Calculated properties

r²SCAN run on rhombohedral SrIrAl₂ (space group R3m, no. 160) finished: σ_abs/V for a small spherical nanoparticle in water at λ = 400–700 nm = 29 μm²/μm³, σ_abs/V for a small spherical nanoparticle in water at λ = 700–1350 nm = 6.2 μm²/μm³
r²SCAN run on cubic Ta₄C₃N (space group Pm3̄m, no. 221) finished: σ_abs/V for a small spherical nanoparticle in water at λ = 400–700 nm = 33 μm²/μm³, σ_abs/V for a small spherical nanoparticle in water at λ = 700–1350 nm = 2.1 μm²/μm³
r²SCAN run on tetragonal TlCu₂S₂ (space group I4/mmm, no. 139) finished: σ_abs/V for a small spherical nanoparticle in water at λ = 400–700 nm = 8.4 μm²/μm³, σ_abs/V for a small spherical nanoparticle in water at λ = 700–1350 nm = 12 μm²/μm³
r2SCAN+rVV10 run on orthorhombic CsTl₂Bi (space group Pmmn, no. 59) finished: σ_abs/V for a small spherical nanoparticle in water at λ = 400–700 nm = 11 μm²/μm³, σ_abs/V for a small spherical nanoparticle in water at λ = 700–1350 nm = 3.1 μm²/μm³
r²SCAN run on monoclinic Sc₂MgAu₆ (space group C2/m, no. 12) finished: σ_abs/V for a small spherical nanoparticle in water at λ = 400–700 nm = 17 μm²/μm³, σ_abs/V for a small spherical nanoparticle in water at λ = 700–1350 nm = 7.9 μm²/μm³
r²SCAN run on rhombohedral Sc₄Au₃Ge (space group R3̄m, no. 166) finished: σ_abs/V for a small spherical nanoparticle in water at λ = 400–700 nm = 16 μm²/μm³, σ_abs/V for a small spherical nanoparticle in water at λ = 700–1350 nm = 10 μm²/μm³
r²SCAN run on Ta₄AlC₃ MAX phase finished: σ_abs/V for a small spherical nanoparticle in water at λ = 400–700 nm = 15 μm²/μm³, σ_abs/V for a small spherical nanoparticle in water at λ = 700–1350 nm = 4.8 μm²/μm³
r²SCAN run on orthorhombic Sc₂MgPd₂ (space group Immm, no. 71) finished: σ_abs/V for a small spherical nanoparticle in water at λ = 400–700 nm = 23 μm²/μm³, σ_abs/V for a small spherical nanoparticle in water at λ = 700–1350 nm = 6.5 μm²/μm³
r²SCAN run on rhombohedral Pt₂CuIn₄ (space group R3̄m, no. 166) finished: σ_abs/V for a small spherical nanoparticle in water at λ = 400–700 nm = 21 μm²/μm³, σ_abs/V for a small spherical nanoparticle in water at λ = 700–1350 nm = 3.1 μm²/μm³
r²SCAN run on orthorhombic Ca₂ScO₃ (space group Immm, no. 71) finished: σ_abs/V for a small spherical nanoparticle in water at λ = 400–700 nm = 19 μm²/μm³, σ_abs/V for a small spherical nanoparticle in water at λ = 700–1350 nm = 47 μm²/μm³
r²SCAN run on monoclinic ScRhP (space group P2₁/m, no. 11) finished: σ_abs/V for a small spherical nanoparticle in water at λ = 400–700 nm = 11 μm²/μm³, σ_abs/V for a small spherical nanoparticle in water at λ = 700–1350 nm = 5.7 μm²/μm³
r²SCAN run on Sr2AgAl3Ge4 (space group P-4m2) finished: σ_abs/V for a small spherical nanoparticle in water at λ = 400–700 nm = 12 μm²/μm³, σ_abs/V for a small spherical nanoparticle in water at λ = 700–1350 nm = 5.8 μm²/μm³
r²SCAN run on hexagonal CaLaPd₄In₂ (space group P6̄m2, no. 187) finished: σ_abs/V for a small spherical nanoparticle in water at λ = 400–700 nm = 28 μm²/μm³, σ_abs/V for a small spherical nanoparticle in water at λ = 700–1350 nm = 5.5 μm²/μm³
r²SCAN run on tetragonal Ca₂Pt₃CuSi₄ (space group P4̄m2, no. 115) finished: σ_abs/V for a small spherical nanoparticle in water at λ = 400–700 nm = 30 μm²/μm³, σ_abs/V for a small spherical nanoparticle in water at λ = 700–1350 nm = 4.6 μm²/μm³
r²SCAN run on monoclinic Sc₆C₂OS₃ (space group C2/m, no. 12) finished: σ_abs/V for a small spherical nanoparticle in water at λ = 400–700 nm = 11 μm²/μm³, σ_abs/V for a small spherical nanoparticle in water at λ = 700–1350 nm = 19 μm²/μm³
r²SCAN run on Y3Ni4Ge4 (space group Immm) finished: σ_abs/V for a small spherical nanoparticle in water at λ = 400–700 nm = 23 μm²/μm³, σ_abs/V for a small spherical nanoparticle in water at λ = 700–1350 nm = 7.8 μm²/μm³
r2SCAN+rVV10 run on rhombohedral Ag₃Sc₃TiTe₈ (space group R3̄m, no. 166) finished: σ_abs/V for a small spherical nanoparticle in water at λ = 400–700 nm = 8.1 μm²/μm³, σ_abs/V for a small spherical nanoparticle in water at λ = 700–1350 nm = 3.8 μm²/μm³
r²SCAN run on tetragonal Rh₂MoIn (space group P4/mmm, no. 123) finished: σ_abs/V for a small spherical nanoparticle in water at λ = 400–700 nm = 11 μm²/μm³, σ_abs/V for a small spherical nanoparticle in water at λ = 700–1350 nm = 3.4 μm²/μm³
r²SCAN run on monoclinic ordered Sc₃GeTe₁.₅Se₀.₅ (space group C2/m, no. 12) finished: σ_abs/V for a small spherical nanoparticle in water at λ = 400–700 nm = 15 μm²/μm³, σ_abs/V for a small spherical nanoparticle in water at λ = 700–1350 nm = 5.9 μm²/μm³
r²SCAN run on tetragonal Sc₂Pt₉Au (space group P4/mmm, no. 123) finished: σ_abs/V for a small spherical nanoparticle in water at λ = 400–700 nm = 12 μm²/μm³, σ_abs/V for a small spherical nanoparticle in water at λ = 700–1350 nm = 4.8 μm²/μm³
r²SCAN run on Sc4In3Ga (space group P4/mmm) finished: σ_abs/V for a small spherical nanoparticle in water at λ = 400–700 nm = 14 μm²/μm³, σ_abs/V for a small spherical nanoparticle in water at λ = 700–1350 nm = 7.2 μm²/μm³
r²SCAN run on LaCuSn3 (space group Cmmm) finished: σ_abs/V for a small spherical nanoparticle in water at λ = 400–700 nm = 16 μm²/μm³, σ_abs/V for a small spherical nanoparticle in water at λ = 700–1350 nm = 4.5 μm²/μm³
r²SCAN run on monoclinic Sc₂PdO (space group C2/m, no. 12) finished: σ_abs/V for a small spherical nanoparticle in water at λ = 400–700 nm = 26 μm²/μm³, σ_abs/V for a small spherical nanoparticle in water at λ = 700–1350 nm = 8.3 μm²/μm³
r²SCAN run on orthorhombic Zr₂ZnP (space group Amm2, no. 38) finished: σ_abs/V for a small spherical nanoparticle in water at λ = 400–700 nm = 14 μm²/μm³, σ_abs/V for a small spherical nanoparticle in water at λ = 700–1350 nm = 5.9 μm²/μm³
r²SCAN run on hexagonal MoIr₅ (space group P6̄2m, no. 189) finished: σ_abs/V for a small spherical nanoparticle in water at λ = 400–700 nm = 7.5 μm²/μm³, σ_abs/V for a small spherical nanoparticle in water at λ = 700–1350 nm = 2.2 μm²/μm³
r²SCAN run on tetragonal Mg₅AgZn₂ (space group I4/mcm, no. 140) finished: σ_abs/V for a small spherical nanoparticle in water at λ = 400–700 nm = 7.0 μm²/μm³, σ_abs/V for a small spherical nanoparticle in water at λ = 700–1350 nm = 1.2 μm²/μm³
r²SCAN run on La2AlSn2 (space group Immm) finished: σ_abs/V for a small spherical nanoparticle in water at λ = 400–700 nm = 14 μm²/μm³, σ_abs/V for a small spherical nanoparticle in water at λ = 700–1350 nm = 4.5 μm²/μm³
r²SCAN run on tetragonal Ba₂CaPt₄Ga₃ (space group P4̄m2, no. 115) finished: σ_abs/V for a small spherical nanoparticle in water at λ = 400–700 nm = 23 μm²/μm³, σ_abs/V for a small spherical nanoparticle in water at λ = 700–1350 nm = 8.2 μm²/μm³
r²SCAN run on trigonal BaAu₈Bi₃ (space group P3m1, no. 156) finished: σ_abs/V for a small spherical nanoparticle in water at λ = 400–700 nm = 15 μm²/μm³, σ_abs/V for a small spherical nanoparticle in water at λ = 700–1350 nm = 3.6 μm²/μm³
r²SCAN run on rhombohedral Sc₄Pd₂Ga (space group R3̄m, no. 166) finished: σ_abs/V for a small spherical nanoparticle in water at λ = 400–700 nm = 22 μm²/μm³, σ_abs/V for a small spherical nanoparticle in water at λ = 700–1350 nm = 7.0 μm²/μm³
r²SCAN run on cubic Pd₃TlH (space group Pm3̄m, no. 221) finished: σ_abs/V for a small spherical nanoparticle in water at λ = 400–700 nm = 15 μm²/μm³, σ_abs/V for a small spherical nanoparticle in water at λ = 700–1350 nm = 1.3 μm²/μm³
r²SCAN run on orthorhombic ordered Ba₀.₅Ca₀.₅Ge (space group Pnma, no. 62) finished: σ_abs/V for a small spherical nanoparticle in water at λ = 400–700 nm = 10 μm²/μm³, σ_abs/V for a small spherical nanoparticle in water at λ = 700–1350 nm = 4.5 μm²/μm³